amorphous Al2O3 with 7.2 OH per nm², surface Al atom (bonded to 4 O; 3.0 Å below the adsorbate-free surface's top heavy atom) beside reacted ZrCp(NMe2)3 (turned into C11H24N3Zr (with H from the slab, on O)), coverage 0.45 per nm² by r2SCAN ΔSCF on r2SCAN+rVV10 geometries (remark: its lab check passed, but had no case like this; one small patch, and a learned potential made the glass; the surface is metastable, as it has a lower form; other products may be lower) → Al 2p3/2 binding energy shift relative to the substrate peak 0.18 eV, initial-state component of the Al 2p3/2 binding energy shift with respect to the substrate line 0.07 eV, final-state relaxation term in BE(Al 2p3/2) − BE(substrate Al 2p3/2) 0.11 eV